DFT results

According to optB88-vdW//rev-vdW-DF2, N adatom layer on Ti5Si3(0001) terminated by both Si and Ti atoms (1.44 nm² cell) (remark: not checked against measurements) has an E_f per adsorbate at 2.1 nm⁻² (average, referenced to N2(g)) of -4.36 eV and an E_f per adsorbate at 4.2 nm⁻² (average, referenced to N2(g)) of -3.06 eV. At the r2SCAN+rVV10//rev-vdW-DF2 level, NH2 adsorbed on Al/Ru-terminated RuAl(110) (1.01 nm² cell) (remark: not checked against measurements; lies above a mixture of thinner and denser layers in rev-vdW-DF2; the slab's lower magnetic state isn't used) shows an adlayer formation energy per adsorbate at 12.8/nm², with gaseous NH3 and H2 as reference states of -0.25 eV. According to optB88-vdW//rev-vdW-DF2, Al-terminated NiAl(100) with an adlayer of CH (1.0 nm² cell) (remark: not checked against measurements; lies above a mixture of thinner and denser layers in rev-vdW-DF2) has an adlayer formation energy per adsorbate at 6.0/nm², with gaseous CH4 and H2 as reference states of 1.06 eV. According to optB88-vdW//rev-vdW-DF2, an adlayer of atomic H on Al-terminated D023-ZrAl3(110) (1.47 nm² cell) (remark: not checked against measurements; the surface itself rearranges) has an E_f per adsorbate at 23.8 nm⁻² (average, referenced to H2(g)) of -0.03 eV. According to r2SCAN+rVV10//rev-vdW-DF2, adsorbed layer of F atoms on Ir(100) (1.19 nm² cell) has an E_f per adsorbate at 0.8 nm⁻² (average, referenced to F2(g)) of -2.98 eV, an E_f per adsorbate at 2.5 nm⁻² (average, referenced to F2(g)) of -3.05 eV, an E_f per adsorbate at 5.0 nm⁻² (average, referenced to F2(g)) of -3.02 eV, an E_f per adsorbate at 7.6 nm⁻² (average, referenced to F2(g)) of -2.94 eV, an E_f per adsorbate at 10.1 nm⁻² (average, referenced to F2(g)) of -2.87 eV and an E_f per adsorbate at 13.4 nm⁻² (average, referenced to F2(g)) of -2.72 eV. At the optB88-vdW//rev-vdW-DF2 level, adsorbed layer of Al atoms on Rh(100) (1.16 nm² cell) (remark: not checked against measurements) shows an average formation energy per adsorbate at a coverage of 12.0 nm⁻², relative to bulk Al of -1.50 eV and an average formation energy per adsorbate at a coverage of 13.8 nm⁻², relative to bulk Al of -1.38 eV. At the r2SCAN+rVV10//rev-vdW-DF2 level, Al-terminated Ni2Al3(10-11) with an adlayer of NH (1.21 nm² cell) (remark: not checked against measurements; the surface itself rearranges; lies above a mixture of thinner and denser layers in rev-vdW-DF2) shows an adlayer formation energy per adsorbate at 11.6/nm², with gaseous NH3 and H2 as reference states of -0.92 eV. At the r2SCAN+rVV10//rev-vdW-DF2 level, an adlayer of hfac on Al/Cu-terminated θ-CuAl2(101) (1.88 nm² cell, hfac: hexafluoroacetylacetonate) (remark: not checked against measurements; at best metastable in rev-vdW-DF2) shows an integral formation energy per adsorbate at 3.2 nm⁻² coverage, vs. H2O(g), CH4(g), HF(g) and H2(g) of 8.75 eV.